Calculated properties

* [TiO(C9H7NO)(H2O)4]2+ in water, distorted octahedral, singlet, ligand bound by 1 phenolic O, protonated at ring N; ligand, in any protonation state: 8-hydroxyquinolinate: ωB97M-V/SMD//B3LYP-D4 with no outer waters ε_HOMO -8.619 eV, LUMO eigenvalue (state may have diffuse character) -0.671 eV, solvation free energy (continuum model) -874.2 kJ mol⁻¹, molecular dipole moment referenced to the center of mass 20.93 D
* [Ge(HPO4)(H2PO4)(OH)3(H2O)]²⁻(aq), octahedral, singlet, ligand bound by 2 phosphoryl O, protonated at phosphoryl O ×3; ligand, in any protonation state: phosphate: ωB97M-V/SMD//B3LYP-D4 with no outer waters ε_HOMO -10.107 eV, LUMO eigenvalue (state may have diffuse character) 0.719 eV, solvation free energy (continuum model) -809.0 kJ mol⁻¹, molecular dipole moment referenced to the center of mass 15.95 D
* [TiO(C6H5NO2)(H2O)4]2+ in water, distorted octahedral, singlet, ligand bound by 1 carboxyl O, protonated at ring N; ligand, in any protonation state: picolinate: ωB97M-V/SMD//B3LYP-D4 with no outer waters ε_HOMO -10.757 eV, LUMO eigenvalue (state may have diffuse character) -0.727 eV, solvation free energy (continuum model) -834.4 kJ mol⁻¹, molecular dipole moment referenced to the center of mass 14.11 D
* [VO(C3H2O4)(H2O)3] in aqueous solution, distorted octahedral, doublet, ligand bound by 2 carboxyl O; ligand, in any protonation state: malonate: ωB97M-V/SMD//B3LYP-D4 with no outer waters ε_HOMO -9.982 eV, LUMO eigenvalue (state may have diffuse character) 0.371 eV, solvation free energy (continuum model) -242.8 kJ mol⁻¹, electric dipole moment 19.10 D
* [Bi(C2HO4)(H2O)6]2+ in water, dodecahedral, singlet, ligand bound by 2 carboxyl O, protonated at carboxyl O; ligand, in any protonation state: oxalate: ωB97M-V/SMD//B3LYP-D4 with no outer waters ε_HOMO -10.598 eV, LUMO eigenvalue (state may have diffuse character) 0.181 eV, solvation free energy (continuum model) -960.8 kJ mol⁻¹, molecular dipole moment referenced to the center of mass 17.07 D
* [Ba(H2O)9]2+ in water, tricapped trigonal prismatic, singlet: ωB97M-V/SMD//B3LYP-D4 with no outer waters ε_HOMO -11.929 eV, LUMO eigenvalue (state may have diffuse character) 0.195 eV, solvation free energy (continuum model) -777.5 kJ mol⁻¹, molecular dipole moment referenced to the center of mass 3.70 D
* aqueous [Bi(C2H4NO2)2(H2O)3]⁺ ion, roughly pentagonal bipyramidal, singlet, ligand bound by 2 amine N and 2 carboxyl O; ligand, in any protonation state: glycinate: ωB97M-V/SMD//B3LYP-D4 with no outer waters ε_HOMO -9.919 eV, LUMO eigenvalue (state may have diffuse character) 0.538 eV, solvation free energy (continuum model) -436.1 kJ mol⁻¹, molecular dipole moment referenced to the center of mass 19.58 D
* aqueous [Bi(C2H3O2)(OH)(H2O)4]⁺ ion, pentagonal pyramidal, singlet, ligand bound by 1 carboxyl O; ligand, in any protonation state: acetate: ωB97M-V/SMD//B3LYP-D4 with no outer waters ε_HOMO -10.430 eV, LUMO eigenvalue (state may have diffuse character) 0.617 eV, solvation free energy (continuum model) -358.5 kJ mol⁻¹, molecular dipole moment referenced to the center of mass 10.03 D
* aqueous [Ge(C6H4NO2)(OH)4]⁻, octahedral, singlet, ligand bound by 1 carboxyl O and 1 ring N; ligand, in any protonation state: picolinate: ωB97M-V/SMD//B3LYP-D4 with no outer waters ε_HOMO -10.054 eV, LUMO eigenvalue (state may have diffuse character) 0.188 eV, solvation free energy (continuum model) -311.4 kJ mol⁻¹, molecular dipole moment referenced to the center of mass 13.83 D
* [Cd(CH2N5)(OH)(H2O)4] in aqueous solution, distorted octahedral, singlet, ligand bound by 1 ring N; ligand, in any protonation state: 5-aminotetrazolate: ωB97M-V/SMD//B3LYP-D4 with no outer waters ε_HOMO -8.945 eV, LUMO eigenvalue (state may have diffuse character) 0.557 eV, solvation free energy (continuum model) -206.3 kJ mol⁻¹, electric dipole moment 13.06 D
* [Au(C10H13N2O8)(OH)]3- (solvent: water), linear, singlet, ligand bound by 1 carboxyl O, protonated at amine N; ligand, in any protonation state: ethylenediaminetetraacetate: ωB97M-V/SMD//B3LYP-D4 with no outer waters ε_HOMO -8.248 eV, LUMO eigenvalue (state may have diffuse character) 0.990 eV, solvation free energy (continuum model) -1459.2 kJ mol⁻¹, molecular dipole moment referenced to the center of mass 15.81 D
* [Sn(NH3)(H2O)4]2+ in water, roughly square pyramidal, singlet: ωB97M-V/SMD//B3LYP-D4 with no outer waters ε_HOMO -9.961 eV, LUMO eigenvalue (state may have diffuse character) 0.548 eV, solvation free energy (continuum model) -888.0 kJ mol⁻¹, molecular dipole moment referenced to the center of mass 5.09 D
* aqueous [VO(NO3)(H2O)4]⁺, distorted octahedral, doublet, ligand bound by 1 O; ligand, in any protonation state: nitrate: ωB97M-V/SMD//B3LYP-D4 with no outer waters ε_HOMO -10.754 eV, LUMO eigenvalue (state may have diffuse character) -0.191 eV, solvation free energy (continuum model) -409.8 kJ mol⁻¹, molecular dipole moment referenced to the center of mass 19.70 D
* aqueous [PdBr(H2O)3]⁺ ion, singlet with a square-planar ligand arrangement: ωB97M-V/SMD//B3LYP-D4 with no outer waters ε_HOMO -9.799 eV, LUMO eigenvalue (state may have diffuse character) -1.180 eV, solvation free energy (continuum model) -335.2 kJ mol⁻¹, molecular dipole moment referenced to the center of mass 10.56 D
* [Sr(H3SiO4)(OH)(H2O)6] in aqueous solution, distorted dodecahedral, singlet, ligand bound by 1 OH, protonated at O ×2 and coordinated O; ligand, in any protonation state: silicate: ωB97M-V/SMD//B3LYP-D4 with no outer waters ε_HOMO -9.854 eV, LUMO eigenvalue (state may have diffuse character) 0.360 eV, solvation free energy (continuum model) -350.1 kJ mol⁻¹, electric dipole moment 30.50 D
* [Ru(C10H12N2O8)(OH)]²⁻(aq), octahedral, doublet, ligand bound by 2 amine N and 3 carboxyl O; ligand, in any protonation state: ethylenediaminetetraacetate: ωB97M-V/SMD//B3LYP-D4 with no outer waters ε_HOMO -8.385 eV, LUMO eigenvalue (state may have diffuse character) -0.146 eV, solvation free energy (continuum model) -754.5 kJ mol⁻¹, molecular dipole moment referenced to the center of mass 14.36 D
* [Fe(C3H2O4)3]3- (solvent: water), octahedral, sextet, ligand bound by 6 carboxyl O; ligand, in any protonation state: malonate: ωB97M-V/SMD//B3LYP-D4 with no outer waters ε_HOMO -9.655 eV, LUMO eigenvalue (state may have diffuse character) -0.591 eV, solvation free energy (continuum model) -1382.4 kJ mol⁻¹, molecular dipole moment referenced to the center of mass 4.50 D
* [Cu(C4H5NO4)(H2O)2] in aqueous solution, square pyramidal, doublet, ligand bound by 1 amine N and 2 carboxyl O; ligand, in any protonation state: L-aspartate: ωB97M-V/SMD//B3LYP-D4 with no outer waters ε_HOMO -9.634 eV, LUMO eigenvalue (state may have diffuse character) -0.579 eV, solvation free energy (continuum model) -242.8 kJ mol⁻¹, electric dipole moment 21.99 D